Computed values

Task: estimate the r2SCAN result for an indium-for-niobium substitution (In_{Nb}) in CuAu-type NbIr (substituted fraction x = 1/16).
Answer: energy of substitution 0.97 eV

Q: What does r2SCAN+SOC give for Rb substituting for Ba in BaMgAg2In2 (C2/m) (1 in 4) (remark: doubtful: it includes the strain energy of another functional's geometry)?
A: The energy of substitution is 1.24 eV.

Q: What does PBEsol give for a beryllium-for-tin substitution (Be_{Sn}) in L12 Pt₃Sn (substituted fraction x = 1/8)?
A: The energy of substitution is 0.52 eV.

Q: What does r2SCAN+SOC give for a phosphorus-for-carbon substitution (P_{C}) (next to 6 Ta) in Ta₂Nb₃C₂N₃ (P3m1, no. 156) (substituted fraction x = 1/8)?
A: The energy of substitution is 0.67 eV.

Q: What does HSE06 give for a molybdenum-for-bismuth substitution (Mo_{Bi}) in Ba₂BiTaO₆ (R3̄, no. 148) (substituted fraction x = 1/4) (remark: doubtful: it includes the strain energy of another functional's geometry)?
A: The energy of substitution is -1.61 eV.

Q: What does r2SCAN give for a strontium-for-barium substitution (Sr_{Ba}) in BaPt₂Ga₂ (I4/mmm, no. 139) (substituted fraction x = 1/5)?
A: The energy of substitution is -0.18 eV.

Q: What does PBEsol give for V substituting for As in Cu3AsS4 (P-43m) (1 in 4)?
A: The energy of substitution is -2.17 eV.

Task: estimate the GAM result for a germanium-for-aluminum substitution (Ge_{Al}) in HfRh₄Zn₂Al (P4/mmm, no. 123) (substituted fraction x = 1/4) (remark: doubtful: it includes the strain energy of another functional's geometry).
Answer: energy of substitution 0.13 eV